First-principles data

PBEsol + Landauer transport gives Cu at the [11̄0]-tilt Σ3 (111) symmetric grain boundary in bcc Mo (solute in place of Mo, solute density per area 5.82 nm⁻²) (remark: the same calculation in r2SCAN missed its lab check on pure metals' clean boundaries; may not be converged) a specific resistance added to the clean boundary's of -0.154 fΩ m², a specific resistance of 0.618 fΩ m², a mean electron reflection probability of 43.6 % and a Landauer conductance per area of 0.7051 ×10¹⁵ S/m².